Task: estimate the r2SCAN result for Ba2CaIrO6 [Fm-3m] (at 300 K).
Answer: lattice thermal conductivity (kL) 3.0 W m-1 K-1, phonon thermal conductivity of the isotopically pure crystal 3.0 W m-1 K-1, lattice thermal conductivity κL for 100 nm grains 2.6 W m-1 K-1, thermal diffusivity due to phonons 1.3 mm²/s, isochoric heat capacity per unit volume 2.31 MJ/(m³ K) and heat-capacity-weighted anharmonic phonon linewidth as a percentage of frequency 2.7

Task: estimate the r2SCAN with spin–orbit coupling result for Al2CTe [I-42d] (remark: The undoped crystal's own electrons and holes change the coefficient by 10 μV/K or more up to 10¹⁸ per cm³ at 900 K, and the second set's often at heavier doping and lower temperature too. Those values hang on the gap, and on giving electrons and holes the same relaxation time. r2SCAN usually makes a gap too narrow. HSE06 gives these bands a gap of 1.26 eV).
Answer: ratio of electrical conductivity to relaxation time at 600 K without doping 0.00041 ×10¹⁸ per Ω m s and ratio of electrical conductivity to relaxation time at 900 K without doping 0.019 ×10¹⁸ per Ω m s